Calculated properties

Within DFT-r2SCAN, Sc5Ru4Ga in P4/mmm is found to have an interband ε2 (3 eV) of 14 and an interband ε2 (5 eV) of 12.